{"compound": "monoclinic HfO2", "system": "Lu dopant on a Hf site (Lu_{Hf}), charge +1, spin 1, about C1 symmetry, nucleus: Hf with 7 O at 2.04 to 2.23 Å, 2.14 Å from the atom with the most spin", "method": "DD-PBE0 on HSE06 geometries", "remark": "a lower, rearranged state exists", "spin density integrated over the atom's Voronoi cell [electrons]": -0.014}
{"compound": "4H-SiC", "space_group": "P63mc", "system": "B on C's site next to Ge on Si's site, 4H polytype, charge 0, spin 1/2, on the hexagonal site of Si and the quasi-cubic site of C, about C1 symmetry, nucleus: Si with 3 C at 1.87 to 1.90 Å and 1 B at 1.98 Å, 1.98 Å from the atom with the most spin", "method": "DFT-HSE06", "spin density integrated over the atom's Voronoi cell [electrons]": 0.089, "s-orbital spin population in the atom's PAW sphere [electrons]": 0.004, "l = 1 component of the spin population in the atom's PAW sphere [electrons]": 0.052, "Nd↑ − Nd↓ in the atom's PAW sphere [electrons]": 0.014}